[HSE06+SOC] Si0.125Ge0.875/In0.0625Al0.0625Ga0.875As on GaAs(110): hole barrier from the first layer into the second = 0.510 eV, calculated first layer's gap = 0.764 eV, calculated second layer's gap = 1.27 eV
[PBEsol] hexagonal V2Ti3Ge3 (10-10) (space group P6_3/mcm, No. 193): surface energy = 2.21 J/m²
[r2SCAN] monoclinic Zr5HfC5 (space group C2/m, No. 12): work of adhesion to sapphire(0001) by r2SCAN = 1.22 J/m², wetting ratio with sapphire(0001) by r2SCAN = 0.33
[r2SCAN+rVV10] Ta (100) covered by MoP (10-10), lattice match 3: work of separation = 4.81 J/m², shortest distance across = 2.49 Å, contact potential = 1.46 eV
[r2SCAN+rVV10] P41212 TeO2(110) on Fm-3m CaF2(111): work of separation = 0.351 J/m², shortest distance across = 2.41 Å, interface dipole = -0.700 eV
[r2SCAN+rVV10] CaCd2As2 (10-11) covered by ZnTe (100), lattice match 3: work of separation = 0.655 J/m², shortest distance across = 2.44 Å, interface dipole = 0.703 eV
[r2SCAN+rVV10 with HSE06 band edges] I4/mmm MoSi2(110) on R-3m NaYS2(10-14), fit 2 (remark: this method failed a lab check: a barrier's change between two metals on one substrate): electron barrier = 1.03 eV, hole barrier = 2.15 eV
[r2SCAN+rVV10] BaMg2As2 (0001) covered by Ag (111), lattice match 2: shortest distance across = 2.62 Å, interface dipole = 1.13 eV